First-principles data

Calculations on tetragonal RbTlGa2F8 (space group I-4) with r2SCAN yield a mean Bader charge (Rb) of 0.93 e, a mean Bader charge (Tl) of 0.93 e, a mean Bader charge (Ga) of 2.14 e and a mean Bader charge (F) of -0.77 e.
Calculations on tetragonal Ag2MgGeSe4 (space group I-4) with r2SCAN+rVV10 yield a mean Bader charge (Ag) of 0.34 e, a mean Bader charge (Mg) of 1.64 e, a mean Bader charge (Ge) of 1.06 e and a mean Bader charge (Se) of -0.84 e.
Calculations on Co3Pt7 (space group C2/m) with r2SCAN yield a mean Bader charge (Co) of 0.70 e and a mean Bader charge (Pt) of -0.30 e.
Calculations on Sr2Ir3Al9 (space group C2/c) with r2SCAN yield a mean Bader charge (Sr) of 1.24 e, a mean Bader charge (Ir) of -4.69 e and a mean Bader charge (Al) of 1.29 e.
With r2SCAN, we obtain for orthorhombic TmFe6Ge6 (space group Immm) a mean Bader charge (Tm) of 1.54 e, a mean Bader charge (Fe) of 0.14 e and a mean Bader charge (Ge) of -0.40 e.
Calculations on monoclinic Sr2Ca2Mn3FeO12 (space group Pm) with r2SCAN+U yield a mean Bader charge (Sr) of 1.61 e, a mean Bader charge (Ca) of 1.62 e, a mean Bader charge (Mn) of 2.00 e, a mean Bader charge (Fe) of 1.97 e and a mean Bader charge (O) of -1.21 e.
With r2SCAN, we obtain for tetragonal Rh4Ir5 (space group I4/mmm) a mean Bader charge (Rh) of 0.09 e and a mean Bader charge (Ir) of -0.07 e.
Calculations on tetragonal HfRhIr2 (space group P4/mmm) with r2SCAN yield a mean Bader charge (Hf) of 1.87 e, a mean Bader charge (Rh) of -0.40 e and a mean Bader charge (Ir) of -0.73 e.
Calculations on Ba6IrPt2 (space group R-3) with r2SCAN yield a mean Bader charge (Ba) of 0.90 e, a mean Bader charge (Ir) of -1.97 e and a mean Bader charge (Pt) of -1.66 e.
With r2SCAN, we obtain for trigonal Cs2Zr(AsO4)2 (space group P-3) a mean Bader charge (Cs) of 0.89 e, a mean Bader charge (Zr) of 2.79 e, a mean Bader charge (As) of 2.85 e and a mean Bader charge (O) of -1.28 e.
Calculations on orthorhombic F (space group Cmce) with r2SCAN+rVV10 yield a mean Bader charge (F) of 0.00 e.
Calculations on trigonal SrMg2InSn2 (space group P-3m1) with r2SCAN yield a mean Bader charge (Sr) of 1.38 e, a mean Bader charge (Mg) of 1.46 e, a mean Bader charge (In) of -0.53 e and a mean Bader charge (Sn) of -1.89 e.